We ran r2SCAN+rVV10 on orthorhombic CuInTe3Zr (#63) and found that its plasma energy ħω_p is 0.29 eV, its root mean square (RMS) electron velocity on the Fermi surface is 2.23 ×10⁵ m/s, its min. plasma freq. is 0.21 eV, its largest principal plasma frequency is 0.37 eV and its resistivity–mean free path product along the best axis is 925 ×10⁻¹⁶ Ω m². When monoclinic As6MgSc5 (#12) is calculated with r²SCAN, the plasma energy ħω_p is 2.91 eV, the root mean square (RMS) electron velocity on the Fermi surface is 5.77 ×10⁵ m/s, the figure of merit ρ0λ is 35.0 ×10⁻¹⁶ Ω m², the min. plasma freq. is 2.87 eV, the largest principal plasma frequency is 2.95 eV and the resistivity–mean free path product along the best axis is 34.7 ×10⁻¹⁶ Ω m². When tetragonal CeNi2Sb2 (#129) is calculated with r²SCAN, the plasma energy ħω_p is 3.10 eV, the root mean square (RMS) electron velocity on the Fermi surface is 4.01 ×10⁵ m/s, the figure of merit ρ0λ is 21.4 ×10⁻¹⁶ Ω m², the min. plasma freq. is 2.44 eV, the largest principal plasma frequency is 3.39 eV and the resistivity–mean free path product along the best axis is 17.8 ×10⁻¹⁶ Ω m². When Y2ZrPt9 (P4/mmm) is calculated with r²SCAN, the plasma energy ħω_p is 3.99 eV, the root mean square (RMS) electron velocity on the Fermi surface is 4.44 ×10⁵ m/s, the figure of merit ρ0λ is 15.8 ×10⁻¹⁶ Ω m², the min. plasma freq. is 3.82 eV, the largest principal plasma frequency is 4.08 eV and the resistivity–mean free path product along the best axis is 15.1 ×10⁻¹⁶ Ω m². We ran r²SCAN on orthorhombic Co3La6Mg (#36) and found that its plasma energy ħω_p is 1.43 eV, its root mean square (RMS) electron velocity on the Fermi surface is 1.71 ×10⁵ m/s, its figure of merit ρ0λ is 44.1 ×10⁻¹⁶ Ω m², its min. plasma freq. is 1.20 eV, its largest principal plasma frequency is 1.71 eV and its resistivity–mean free path product along the best axis is 31.9 ×10⁻¹⁶ Ω m². When tetragonal Fe2Ti3Zr (#123) is calculated with r²SCAN, the plasma energy ħω_p is 3.79 eV, the root mean square (RMS) electron velocity on the Fermi surface is 3.09 ×10⁵ m/s, the figure of merit ρ0λ is 11.4 ×10⁻¹⁶ Ω m², the min. plasma freq. is 2.56 eV, the largest principal plasma frequency is 4.27 eV and the resistivity–mean free path product along the best axis is 9.06 ×10⁻¹⁶ Ω m². When tetragonal In5Rh4Ru (#123) is calculated with r²SCAN, the plasma energy ħω_p is 4.07 eV, the root mean square (RMS) electron velocity on the Fermi surface is 6.01 ×10⁵ m/s, the figure of merit ρ0λ is 21.3 ×10⁻¹⁶ Ω m², the min. plasma freq. is 3.80 eV, the largest principal plasma frequency is 4.20 eV and the resistivity–mean free path product along the best axis is 19.4 ×10⁻¹⁶ Ω m². We ran r²SCAN on monoclinic AuCa3Zn3 (#12) and found that its plasma energy ħω_p is 3.60 eV, its root mean square (RMS) electron velocity on the Fermi surface is 4.26 ×10⁵ m/s, its figure of merit ρ0λ is 17.9 ×10⁻¹⁶ Ω m², its min. plasma freq. is 2.52 eV, its largest principal plasma frequency is 4.38 eV and its resistivity–mean free path product along the best axis is 12.8 ×10⁻¹⁶ Ω m². We ran r²SCAN on tetragonal Ag5AuBa8 (#82) and found that its plasma energy ħω_p is 1.90 eV, its root mean square (RMS) electron velocity on the Fermi surface is 2.24 ×10⁵ m/s, its figure of merit ρ0λ is 32.6 ×10⁻¹⁶ Ω m², its min. plasma freq. is 1.89 eV, its largest principal plasma frequency is 1.90 eV and its resistivity–mean free path product along the best axis is 32.4 ×10⁻¹⁶ Ω m². We ran r2SCAN+U on Mn3Sb(PO4)6 (R3) and found that its plasma energy ħω_p is 0.37 eV, its root mean square (RMS) electron velocity on the Fermi surface is 0.40 ×10⁵ m/s, its figure of merit ρ0λ is 162 ×10⁻¹⁶ Ω m², its min. plasma freq. is 0.28 eV, its largest principal plasma frequency is 0.50 eV and its resistivity–mean free path product along the best axis is 95.8 ×10⁻¹⁶ Ω m². When tetragonal Ir2LaTiZn (#119) is calculated with r²SCAN, the plasma energy ħω_p is 3.22 eV, the root mean square (RMS) electron velocity on the Fermi surface is 4.09 ×10⁵ m/s, the figure of merit ρ0λ is 20.3 ×10⁻¹⁶ Ω m², the min. plasma freq. is 3.12 eV, the largest principal plasma frequency is 3.26 eV and the resistivity–mean free path product along the best axis is 19.8 ×10⁻¹⁶ Ω m². We ran r²SCAN on monoclinic In3N3Nb2Ti4 (#15) and found that its plasma energy ħω_p is 2.97 eV, its root mean square (RMS) electron velocity on the Fermi surface is 3.18 ×10⁵ m/s, its figure of merit ρ0λ is 19.1 ×10⁻¹⁶ Ω m², its min. plasma freq. is 2.16 eV, its largest principal plasma frequency is 3.31 eV and its resistivity–mean free path product along the best axis is 15.7 ×10⁻¹⁶ Ω m². When La2FeIr2 (Immm) is calculated with r²SCAN, the plasma energy ħω_p is 3.03 eV, the root mean square (RMS) electron velocity on the Fermi surface is 3.38 ×10⁵ m/s, the figure of merit ρ0λ is 20.2 ×10⁻¹⁶ Ω m², the min. plasma freq. is 2.69 eV, the largest principal plasma frequency is 3.43 eV and the resistivity–mean free path product along the best axis is 16.2 ×10⁻¹⁶ Ω m². We ran r²SCAN on orthorhombic Mg3Pt2Y (#26) and found that its plasma energy ħω_p is 4.18 eV, its root mean square (RMS) electron velocity on the Fermi surface is 5.35 ×10⁵ m/s, its figure of merit ρ0λ is 17.0 ×10⁻¹⁶ Ω m², its min. plasma freq. is 3.34 eV, its largest principal plasma frequency is 4.91 eV and its resistivity–mean free path product along the best axis is 11.6 ×10⁻¹⁶ Ω m². When CaPd5Au6 (Cmmm) is calculated with r²SCAN, the plasma energy ħω_p is 4.88 eV, the root mean square (RMS) electron velocity on the Fermi surface is 6.58 ×10⁵ m/s, the figure of merit ρ0λ is 14.9 ×10⁻¹⁶ Ω m², the min. plasma freq. is 3.99 eV, the largest principal plasma frequency is 5.34 eV and the resistivity–mean free path product along the best axis is 12.7 ×10⁻¹⁶ Ω m². We ran r²SCAN on rhombohedral Al4Pt3Rh (#146) and found that its plasma energy ħω_p is 4.25 eV, its root mean square (RMS) electron velocity on the Fermi surface is 4.58 ×10⁵ m/s, its figure of merit ρ0λ is 13.4 ×10⁻¹⁶ Ω m², its min. plasma freq. is 4.12 eV, its largest principal plasma frequency is 4.50 eV and its resistivity–mean free path product along the best axis is 12.2 ×10⁻¹⁶ Ω m². We ran r²SCAN on orthorhombic Hf5Ir3Y2 (#36) and found that its plasma energy ħω_p is 1.92 eV, its root mean square (RMS) electron velocity on the Fermi surface is 1.94 ×10⁵ m/s, its figure of merit ρ0λ is 27.6 ×10⁻¹⁶ Ω m², its min. plasma freq. is 1.35 eV, its largest principal plasma frequency is 2.42 eV and its resistivity–mean free path product along the best axis is 17.9 ×10⁻¹⁶ Ω m². We ran r²SCAN on Mn3Si (Pmm2) and found that its plasma energy ħω_p is 2.52 eV, its root mean square (RMS) electron velocity on the Fermi surface is 2.22 ×10⁵ m/s, its figure of merit ρ0λ is 18.4 ×10⁻¹⁶ Ω m², its min. plasma freq. is 2.01 eV, its largest principal plasma frequency is 3.09 eV and its resistivity–mean free path product along the best axis is 13.6 ×10⁻¹⁶ Ω m². When BaCa3Au (Pm-3m) is calculated with r²SCAN, the plasma energy ħω_p is 2.80 eV, the root mean square (RMS) electron velocity on the Fermi surface is 4.26 ×10⁵ m/s, the figure of merit ρ0λ is 28.2 ×10⁻¹⁶ Ω m² and the current spin polarization is 16 %. When NiPt8 (I4/mmm) is calculated with r²SCAN, the plasma energy ħω_p is 7.03 eV, the root mean square (RMS) electron velocity on the Fermi surface is 5.68 ×10⁵ m/s, the figure of merit ρ0λ is 6.23 ×10⁻¹⁶ Ω m², the min. plasma freq. is 6.29 eV, the largest principal plasma frequency is 8.31 eV and the resistivity–mean free path product along the best axis is 4.25 ×10⁻¹⁶ Ω m². We ran r²SCAN on Hf4AlSnC2 (P-6m2) and found that its plasma energy ħω_p is 4.25 eV, its root mean square (RMS) electron velocity on the Fermi surface is 6.42 ×10⁵ m/s, its figure of merit ρ0λ is 18.1 ×10⁻¹⁶ Ω m², its min. plasma freq. is 3.14 eV, its largest principal plasma frequency is 4.71 eV and its resistivity–mean free path product along the best axis is 15.3 ×10⁻¹⁶ Ω m². We ran r²SCAN on orthorhombic AlInMgZr (#47) and found that its plasma energy ħω_p is 4.84 eV, its root mean square (RMS) electron velocity on the Fermi surface is 8.04 ×10⁵ m/s, its figure of merit ρ0λ is 18.0 ×10⁻¹⁶ Ω m², its min. plasma freq. is 4.45 eV, its largest principal plasma frequency is 5.03 eV and its resistivity–mean free path product along the best axis is 16.0 ×10⁻¹⁶ Ω m². When orthorhombic Al6MgSc5 (#71) is calculated with r²SCAN, the plasma energy ħω_p is 2.83 eV, the root mean square (RMS) electron velocity on the Fermi surface is 3.72 ×10⁵ m/s, the figure of merit ρ0λ is 26.3 ×10⁻¹⁶ Ω m², the min. plasma freq. is 2.43 eV, the largest principal plasma frequency is 3.18 eV and the resistivity–mean free path product along the best axis is 20.7 ×10⁻¹⁶ Ω m². We ran r²SCAN on Y2GaSi2 (Immm) and found that its plasma energy ħω_p is 4.29 eV, its root mean square (RMS) electron velocity on the Fermi surface is 5.58 ×10⁵ m/s, its figure of merit ρ0λ is 16.4 ×10⁻¹⁶ Ω m², its min. plasma freq. is 3.15 eV, its largest principal plasma frequency is 5.21 eV and its resistivity–mean free path product along the best axis is 12.2 ×10⁻¹⁶ Ω m². We ran r²SCAN on orthorhombic Au5NbPd6 (#65) and found that its plasma energy ħω_p is 3.79 eV, its root mean square (RMS) electron velocity on the Fermi surface is 5.41 ×10⁵ m/s, its figure of merit ρ0λ is 20.5 ×10⁻¹⁶ Ω m², its min. plasma freq. is 3.39 eV, its largest principal plasma frequency is 4.45 eV and its resistivity–mean free path product along the best axis is 16.2 ×10⁻¹⁶ Ω m². We ran r²SCAN on monoclinic Mo2S4Ti (#12) and found that its plasma energy ħω_p is 1.01 eV, its root mean square (RMS) electron velocity on the Fermi surface is 1.79 ×10⁵ m/s, its figure of merit ρ0λ is 92.8 ×10⁻¹⁶ Ω m², its min. plasma freq. is 0.60 eV, its largest principal plasma frequency is 1.28 eV and its resistivity–mean free path product along the best axis is 61.5 ×10⁻¹⁶ Ω m². We ran r²SCAN on tetragonal MnPd9Pt2 (#123) and found that its plasma energy ħω_p is 4.85 eV, its root mean square (RMS) electron velocity on the Fermi surface is 3.49 ×10⁵ m/s, its figure of merit ρ0λ is 9.81 ×10⁻¹⁶ Ω m², its min. plasma freq. is 4.28 eV, its largest principal plasma frequency is 5.12 eV and its resistivity–mean free path product along the best axis is 8.73 ×10⁻¹⁶ Ω m². We ran r2SCAN+rVV10 on orthorhombic Ag3SbTe4 (#31) and found that its plasma energy ħω_p is 0.29 eV, its root mean square (RMS) electron velocity on the Fermi surface is 2.19 ×10⁵ m/s, its min. plasma freq. is 0.24 eV, its largest principal plasma frequency is 0.38 eV and its resistivity–mean free path product along the best axis is 848 ×10⁻¹⁶ Ω m². We ran r²SCAN on tetragonal Mg4Sc3Y (#123) and found that its plasma energy ħω_p is 3.60 eV, its root mean square (RMS) electron velocity on the Fermi surface is 3.68 ×10⁵ m/s, its figure of merit ρ0λ is 15.3 ×10⁻¹⁶ Ω m², its min. plasma freq. is 3.59 eV, its largest principal plasma frequency is 3.63 eV and its resistivity–mean free path product along the best axis is 15.2 ×10⁻¹⁶ Ω m². When hexagonal AlAu2Y (#194) is calculated with r²SCAN, the plasma energy ħω_p is 4.67 eV, the root mean square (RMS) electron velocity on the Fermi surface is 5.95 ×10⁵ m/s, the figure of merit ρ0λ is 14.9 ×10⁻¹⁶ Ω m², the min. plasma freq. is 3.80 eV, the largest principal plasma frequency is 5.04 eV and the resistivity–mean free path product along the best axis is 13.2 ×10⁻¹⁶ Ω m². When hexagonal Ni3SiTa2 (#194) is calculated with r²SCAN, the plasma energy ħω_p is 3.34 eV, the root mean square (RMS) electron velocity on the Fermi surface is 3.06 ×10⁵ m/s, the figure of merit ρ0λ is 14.5 ×10⁻¹⁶ Ω m², the min. plasma freq. is 2.81 eV, the largest principal plasma frequency is 4.20 eV and the resistivity–mean free path product along the best axis is 9.51 ×10⁻¹⁶ Ω m². We ran r2SCAN+rVV10 on monoclinic Pd2Se6V (#12) and found that its plasma energy ħω_p is 2.59 eV, its root mean square (RMS) electron velocity on the Fermi surface is 3.74 ×10⁵ m/s, its figure of merit ρ0λ is 31.3 ×10⁻¹⁶ Ω m², its min. plasma freq. is 2.10 eV, its largest principal plasma frequency is 2.88 eV and its resistivity–mean free path product along the best axis is 26.3 ×10⁻¹⁶ Ω m².